{"formula": "ordered Sc0.5Ga0.5N", "sg": "P-4m2", "xc": "GGA-PBEsol", "incompressibility [GPa]": 161}
{"formula": "NaCl-type CsF", "xc": "TASK", "calculated smallest valence-to-conduction band gap at the same k-point [eV]": 7.997}
{"formula": "TiTaRuAl intermetallic", "sg": "P4mm", "xc": "GGA-PBEsol", "directionally averaged resistivity–mean free path product [10⁻¹⁶ Ω m²]": 9.016, "in-plane ρλ product [10⁻¹⁶ Ω m²]": 7.037, "c-axis resistivity–mean free path product [10⁻¹⁶ Ω m²]": 20.62, "polycrystalline Poisson's ratio ν (Hill average)": 0.320, "longitudinal sound speed in the polycrystalline material [km/s]": 5.102, "vt (polycrystal) [km/s]": 2.628}
{"formula": "CsCl-type GaRh", "xc": "optB88-vdW", "remark": "without LO-TO splitting", "top zone-centre optical mode [cm^-1]": 171}